Computed values

We ran LDA on the (010) surface of Cu2NiO3 (Pmmn) (4.7 Å film) (remark: not the ground state; doubtful) and found that its magnetic moment is 0.03 μB/atom.
We ran HSE on a neutral Zn vacancy in Zn3RuZr2 (R-3m) (supercell size: 24 atoms, reference: pure elements) (remark: doubtful: it includes the strain energy of another functional's geometry) and found that its formation energy is 2.02 eV.